Computed values

compound & case & theory & remark & result \\
\hline
SiICH2CHCH2* dissociation into CH2CHCH2* and SiI* on the Co/Si-terminated CoSi2(110) surface & - & optB88-vdW//rev-vdW-DF2 & the same calculation in rev-vdW-DF2 missed its lab check; the surface itself rearranges & activation energy from the adsorbed reactant 1.09 eV \\
Ti3AlC(001)/monoclinic HfO2(001)/Ti3AlC(001) & Ti atom (bonded to 1 H at 1.81 Å, 1 C at 2.16 Å and 3 Al at 2.67 to 2.83 Å; bonded to the added H; in the electrode's outer plane) at H on O's site (1.6 Å into the monoclinic HfO2(001) from the electrode's outer plane) in a stack & LAK ΔSCF on r2SCAN geometries & atoms' shifts narrowly missed their lab check; one small model of the interface; the stack's own moments are left out & ΔE_B(Ti 2p) relative to the same atom in the defect-free system -0.21 eV \\
excess Ir atom in BPSG with B:P:Si = 3:2:14 & mean of per-cell minimum-energy sites & PBEsol on r2SCAN geometries & not checked against measurements; the glass is a bond-switching model & transition level ε(2+/1+) measured from the VBM 1.01 eV; transition level ε(1+/0) measured from the VBM 1.30 eV; transition level ε(0/1-) measured from the VBM 3.16 eV \\
the reaction (CH3)3CNH2* → CH3C(CH2)(CH3)NH2* + H* on Ru(0001) precovered with 1.3 PhEt per nm² & 1.59 nm² cell, PhEt: ethylbenzene & harmonic transition-state theory on r2SCAN+rVV10//rev-vdW-DF2 & the same calculation in rev-vdW-DF2 missed its lab check on clean surfaces' barriers; any barrier to entering the layer is left out; may be too fast, as any rise to the separated fragments isn't counted & log10 of the unblocked reaction probability per gas-surface encounter at 300 °C (no blocking by the layer) 0.0 \\